First-principles data

| Formula | Symmetry | System | Functional | Valence band maximum below the vacuum level [eV] |
|---|---|---|---|---|
| GeSiO4 | I41md | (110) surface, 8.6 Å film | RPBE | 8.18 |